DFT results

vdW-DF gives the (100) surface plane of Zr2Ni2Sn (space group P42/mnm, #136) (10.5 Å film) a density of electronic states g(E) within roughly 0.2 eV on either side of the Fermi level of 0.761 states/eV per atom.
DFT-PBEsol gives a neutral Ca monovacancy (V_Ca) in Ca2BiO4 (space group Fd-3m, #227) (56-atom cell, from the pure elements) a formation energy of 6.64 eV.
r2SCAN+SOC gives the (100) surface plane of Rh3GeBi2 (space group Cmc21, #36) (11.6 Å film) (remark: doubtful: it includes the strain energy of another functional's geometry) an E_surf of 0.70 J m⁻².
r2SCAN+SOC gives the (010) surface of La3NTeSe (space group P21/m) (6.3 Å film) a density of electronic states g(E) within roughly 0.2 eV on either side of the Fermi level of 0.741 states/eV per atom.
HISS gives the (001) surface plane of IrCo (space group I41/amd, #141) (5.6 Å film) (remark: doubtful: it includes the strain energy of another functional's geometry) an E_surf of 2.29 J m⁻².
DFT-r2SCAN predicts that neutral antisite Zn on the In sublattice (Zn_In) in Rh2ZnIn2 (space group P4/mbm, #127) (30-atom cell) has a mean radial shift ⟨Δr⟩ of the defect's first neighbours (negative if inward) of -0.034 Å and a largest atomic shift in the host crystal of 0.077 Å.
SevenNet-0 (machine-learned potential) predicts that Ba3In2AsP3 (space group Cm, #8) has a V/N of 31.0 Å^3/atom.
PET-OMat-S (machine-learned potential) predicts that Ag2CuVTe4 (space group P-42m) has a V/N of 31.2 Å^3/atom.